## Ga2GeO5 (Pnnm)
derived from a search for surface states (r²SCAN) results
fraction of the bulk semilocal band gap retained at the surface: 55 %

## Ca3MgCdO5 (Cm)
derived from a search for surface states (r²SCAN) results
fraction of the bulk semilocal band gap retained at the surface: 84 %